Calculated properties

| compound | space group | system | theory | remark | result |
|---|---|---|---|---|---|
| bare Ru(0001) | - | reaction TiCl4 → TiCl3* + Cl* at a full inhibitor layer of aniline (bound by aniline → C6H6N* + ½ H2; 1.9 per nm²), 1.57 nm² cell | rev-vdW-DF2//r2SCAN+rVV10 | not checked against measurements | transition-state energy relative to the separated reactants -2.21 eV; activation energy from the adsorbed state 0.05 eV; inhibitor-induced shift in transition-state energy (inhibited minus uninhibited surface, each at its best site) 0.56 eV; reaction energy from the separated reactants to the adsorbed products -2.36 eV |
| MoTe2 (2H polytype, P63/mmc) containing 4.1×10²⁰ Nb atoms per cm³ on 3.12% of its Mo lattice sites | - | layered bulk, neutral dopants in a periodic supercell, undoped r2SCAN+rVV10 lattice parameters, without SOC | LAK on r2SCAN+rVV10 geometries | the same calculation in HSE06 missed its lab check | calculated band-gap change ΔEg for jellium hole doping of the pure host to the same carrier concentration 0.000 eV |
| gas-phase ligand-exchange reaction ZrCl4 + Al(CH3)3 → Zr(CH3)Cl3 + Al(CH3)2Cl | - | - | PBE0-D3(BJ)//ωB97X-D3(BJ) | not checked against measurements | enthalpy change from reactants to products at 298 K 13.1 kJ mol⁻¹ |
| GaN (wurtzite), Mg content 25% and Si content 25% of cation sites | - | 0 GPa, Ga24Mg12Si12N48 quasirandom supercell, single configuration | r2SCAN+rVV10 | - | mean BEC of N perpendicular to c -2.57 e; mean Z*∥(N), parallel to c -2.68 e |
| amorphous Al2O3 with 7.2 OH per nm² | - | reaction Ru(cymene)(chd) → Ru(cymene)* + chd (Ru(cymene)(chd) = (1,3-cyclohexadiene)(p-cymene)ruthenium), 1.11 nm² cell, gas at 10 Pa | transition-state theory on rev-vdW-DF2//r2SCAN+rVV10 | this method missed its lab check on sticking probabilities; a lower path may exist; crowded by its periodic images; includes a surface proton's move; one patch of a glass that a learned potential made; the products lie above the transition state; the saddle may be that of another motion; the slab has a lower form; with estimated vibrations | log10 of the first-order rate constant for reaction of the adsorbed species, in s⁻¹, at 250 °C -2.2 |
| second transition state in the aqueous cleavage of the Si-N bond of Si(NH2)3-NH2 (a cluster model of silicon nitride) by HF2⁻ with NH4⁺ | - | 3 further explicit waters, etchant at 1 mol/L, its parts already together, associative path; at this point: H transfer | ωB97M-V/SMD//B3LYP-D4 | - | bond order (Wiberg) of the Si–N linkage to the departing fragment 0.60; IAO net charge q(Si) of the central atom 1.78 e; IAO-derived partial atomic charge on the N being displaced -0.89 e |
| the aqueous conversion of [CuF(H2O)5]⁺ (octahedral, doublet) to [CuF(H2O)3]⁺ (square planar, doublet) | - | balanced by liquid water | ωB97M-V/SMD//B3LYP-D4 with no outer waters | not checked against measurements | standard free energy change ΔG° at 25 °C 12.8 kJ mol⁻¹ |
| gaseous LaBr2(NH2)⁻ | - | doublet, anion of: amidodibromolanthanum | ωB97X-D3(BJ) | - | energy of zero-point vibrations 0.657 eV; lowest normal-mode frequency (harmonic) 39 cm⁻¹; harmonic wavenumber of the highest-frequency mode 3618 cm⁻¹ |
| diamond cubic Si | Fd-3m | N on Si's site next to a vacancy of Si, net spin 0 μB at charge +1 and 1 μB at charge 0 | HSE06 | such values missed their lab check | lattice relaxation energy in charge state +1, starting from the relaxed structure of charge state 0 0.15 eV; Huang–Rhys factor in charge state +1, starting from the geometry of charge state 0 7.8; effective phonon energy ħΩ in charge state +1, along the +1/0 configuration coordinate 19 meV; lattice relaxation energy in charge state 0, starting from the relaxed structure of charge state +1 0.16 eV; Huang–Rhys factor in charge state 0, starting from the geometry of charge state +1 7.9; effective phonon energy ħΩ in charge state 0, along the +1/0 configuration coordinate 20 meV |
| the gas-phase dissociative electron attachment e⁻ + Ga(acac) → Ga⁻ + acac | - | acac: acetylacetonato | CCSD(T)//ωB97X-D3(BJ) | not checked against measurements; an atom's spin-orbit lowering may be too small | thermochemical threshold at 0 K 4.07 eV |
| BuPO3H2 adsorbed on α-cristobalite SiO2(101) with 4.9 single silanols per nm² | - | coverage 0.61 per nm², intact | HSE06-D3//r2SCAN+rVV10 | the same calculation in r2SCAN+rVV10 missed its lab check | E_ads (negative for stable adsorption) -1.44 eV |
| free-standing (101) slab of polar orthorhombic (Pca21) Hf0.5Zr0.5O2 with 12 cation layers | - | spontaneous polarization along c, Hf and Zr on alternating atomic planes, 1 × 2 lateral cell, positive face gains and negative face loses 1 O²⁻ per 74 Å² | r2SCAN+rVV10 | not checked against measurements; the k-mesh can miss a band edge | ionization energy at the positive polar face 6.73 eV; ionization energy of the negative polar surface 5.78 eV; electron affinity E_vac − EC on the side with positive bound polarization charge 3.08 eV; electron affinity (negative polarization face) 2.12 eV; calculated energy gap (counting any surface states) 3.6 eV |
| TaNF4(ads) → TaNF3(ads) + F(ads) on ε-TaN(10-11) (N termination) | - | - | RPBE//rev-vdW-DF2 | - | activation energy from the adsorbed reactant 0.26 eV |
| near-surface diffusion of atomic N into the Mo(110) slab | - | most weakly bound atom of a 10.7 atoms/nm² N adlayer (6 per cell), the rest remaining adsorbed, from its most stable subsurface site within 2.15 Å of the surface to its most stable site at a depth of 2.15–4.3 Å | rev-vdW-DF2 + harmonic transition-state theory | not checked against measurements | log₁₀ k (T = 200 °C, k in s⁻¹) -6.4; log₁₀ k (T = 300 °C, k in s⁻¹) -3.0; log₁₀ k (T = 400 °C, k in s⁻¹) -0.6 |
| monoclinic hafnia | - | (C_O + C_O) complex, global-minimum configuration found for each charge state | HSE06 | the supercell may bias an open shell's anisotropy; its two charges lie on unlike sites or axes; not checked against measurements | (+1/0) charge transition level above the VBM at -1.5% hydrostatic volume change 3.798 eV; thermodynamic transition level ε(+1/0) relative to the valence band maximum under -2% biaxial strain in the (001) plane 3.645 eV; thermodynamic transition level ε(+1/0) relative to the valence band maximum under +2% biaxial strain in the (001) plane 3.724 eV; (+1/0) charge transition level above the VBM at -1% strain under uniaxial stress along [100] 3.619 eV; (+1/0) charge transition level above the VBM at +1% strain under uniaxial stress along [100] 3.752 eV |
| fcc Ag symmetric tilt Σ5 (310)/[001] GB with Ni solute | - | 1.07 nm² per solute atom | r2SCAN | only its sign was checked against measurements | change in Griffith work of interfacial separation per solute atom (Rice-Wang, negative if embrittling), solute at the energetically preferred site on either fracture surface 0.25 eV; Δ(2γ_int), solute at its most stable site on either fracture surface 0.04 J/m^2 |